Simulation summary

With r²SCAN+D3(BJ)-ATM, we obtain for GeMoSi (P3_212) (+1.5% biaxial strain in the (0001) plane) an energy relative to the unstrained cell of 7.244 meV/atom and a mean in-plane stress, positive in tension of 5.351 GPa.

With MS-B86bl, we obtain for P2W (Cmc2_1) (+1% biaxial strain in the (001) plane) a density of states within about 0.2 eV of the Fermi level of 0.188 states/eV per atom, an energy relative to the unstrained cell of 3.726 meV/atom and a mean in-plane stress, positive in tension of 4.087 GPa.

With HSE06 hybrid DFT, we obtain for AgGaMg2O4 (I-42m) a calculated band gap of 2.44 eV.

With DFT (PBEsol), we obtain for AlC2Hf4Zn (P-6m2) an elastic constant C33 of 240.8 GPa, an elastic constant C44 of 60.09 GPa, a Poisson's ratio (Hill average) of 0.253, a longitudinal speed of sound in a polycrystal of 4.799 km/s, a transverse speed of sound in a polycrystal of 2.761 km/s and an elastic Debye temperature of 361.4 K.

Calculations on TaMoVCrC2 (P4mm) (+2% uniaxial strain along [110], other dimensions held) with r2SCAN meta-GGA yield a lowest optical phonon at the zone centre (negative if imaginary) of 139.2 cm⁻¹.

With rev-vdW-DF2, we obtain for Sr2PtZnN (P4/mmm) (on the lattice of Sr2NiZnN) (remark: doubtful) a density of states within about 0.2 eV of the Fermi level of 0.615 states/eV per atom.

Calculations on Pd2AgGa (I4/mmm) with DFT (PBEsol) yield a density of states within about 0.2 eV of the Fermi level of 0.244 states/eV per atom, a mean Fermi velocity of 10.27 10⁵ m/s, a shear modulus (Hill average) of 25.49 GPa, a Young's modulus (Hill average) of 72.76 GPa, an elastic constant C11 of 175.4 GPa and an elastic constant C12 of 170.9 GPa.

With DFT (PBEsol), we obtain for C2SiTi (R3m) an elastic constant C13 of 102.1 GPa, an elastic constant C33 of 372.8 GPa, an elastic constant C44 of 23.47 GPa and a Poisson's ratio (Hill average) of 0.349.